compound & symmetry & case & functional & remark & result & experiment \\
\hline
paraguanajuatite (Bi₂Se₃) & - & +2.4% strain along [112̄0], no Poisson relaxation & r2SCAN+D3(BJ) & - & lowest optical phonon at the zone centre (negative if imaginary) 37.62 cm⁻¹ & - \\
VSe & P63/mmc & +2% uniaxial strain along [0001], other dimensions held & HSE & not the ground state & lowest optical phonon at the zone centre (negative if imaginary) 151.0 cm⁻¹ & - \\
Ag2In2SeS3 & C2 & +1.5% biaxial strain in the (001) plane & SevenNet-l3i5 (machine-learned potential) & - & lowest optical phonon at the zone centre (negative if imaginary) 34.91 cm⁻¹ & - \\
Y2NiGe & Amm2 & - & GGA-PBEsol & - & lowest optical phonon at the zone centre (negative if imaginary) 111.7 cm⁻¹ & - \\
C₄Hf₂TaV & #139 & - & PET-OMat-S (machine-learned potential) & - & lowest optical phonon at the zone centre (negative if imaginary) 153.7 cm⁻¹ & - \\
CsRbTe & P4/nmm & +3% biaxial strain in the (001) plane, other dimensions held & r²SCAN & - & lowest optical phonon at the zone centre (negative if imaginary) 35.30 cm⁻¹; mean electronic relative permittivity 3.206; long-wavelength refractive index (mean over directions) 1.791; birefringence (extraordinary less ordinary index) -0.003 & - \\
BaBiO₆SbSr & #8 & - & r²SCAN & - & lowest optical phonon at the zone centre (negative if imaginary) 35.56 cm⁻¹; mean electronic relative permittivity 4.769; long-wavelength refractive index (mean over directions) 2.184 & - \\
hcp Ag & - & (112̄0) biaxial strain, ε = +1% & HSEsol & - & lowest optical phonon at the zone centre (negative if imaginary) 69.03 cm⁻¹ & - \\
Hf3SnO8 & I-42m & +3.6% biaxial strain in the (001) plane, other dimensions held & r2SCAN+D3(BJ)-ATM & - & lowest optical phonon at the zone centre (negative if imaginary) 29.73 cm⁻¹; mean electronic relative permittivity 4.752; long-wavelength refractive index (mean over directions) 2.180; birefringence (extraordinary less ordinary index) -0.139 & - \\
Hf₂S₃Se & #6 & (100) biaxial strain, ε = -1.5% & rVV10 & - & lowest optical phonon at the zone centre (negative if imaginary) 55.19 cm⁻¹ & - \\
OTi & #189 & (101̄0) biaxial strain, ε = -0.8% & HSE & - & lowest optical phonon at the zone centre (negative if imaginary) 263.1 cm⁻¹ & - \\
NbWS3Te & P3m1 & - & rVV10 & - & lowest optical phonon at the zone centre (negative if imaginary) 24.74 cm⁻¹ & - \\
O₂Ti(B) & - & +1.5% strain along [001], no Poisson relaxation & r²SCAN & - & lowest optical phonon at the zone centre (negative if imaginary) 130.1 cm⁻¹; mean electronic relative permittivity 5.525; long-wavelength refractive index (mean over directions) 2.350 & unstrained TiO2 (phase not stated): refractive index = 2.71; unstrained TiO2 (rutile, P42/mnm): electronic permittivity = 7.33 (low temperature) \\
AlB2-type NbB2 & P6/mmm & +1.6% biaxial strain in the (10-10) plane & r²SCAN & - & lowest optical phonon at the zone centre (negative if imaginary) 386.8 cm⁻¹ & - \\
Al4AuCu & I422 & - & PET-MAD-S 1.6 (machine-learned potential) & - & lowest optical phonon at the zone centre (negative if imaginary) 107.0 cm⁻¹ & - \\
Br₄InNaRb₂ & #10 & - & r²SCAN & - & lowest optical phonon at the zone centre (negative if imaginary) 26.02 cm⁻¹; mean electronic relative permittivity 3.046; long-wavelength refractive index (mean over directions) 1.745 & - \\